Compound, Space group, Case, Method, Remark, Result
Zr3Ge2SiN8, #44, "Zr-site In (In_Zr) (6-fold site), 1 of 6 replaced", DFT (PBEsol), -, substitution energy E_sub 5.27 eV
Au5Ag, -, "(10-10)-oriented film, film thickness ca. 9 Å, Miller–Bravais indices {11-20} in the hexagonal parent, Cu substitution at the outermost Au positions", HSE06 hybrid DFT, doubtful, D(E) averaged from about 0.2 eV below to about 0.2 eV above EF 0.190 states/eV per atom
Pb5SnSe3Te3, Cm, -, DFT (PBEsol), -, calculated energy separation between the highest filled and lowest empty states 0.145 eV
RbK2OsO4, #119, "(100) surface plane, 6.3-Å-thick slab", WC, -, ionization potential (IP) 2.67 eV